lanthanum aluminum sulfide La3AlS6 (Cmc2_1, #36)
functional: r²SCAN+rVV10
bulk modulus: 64 GPa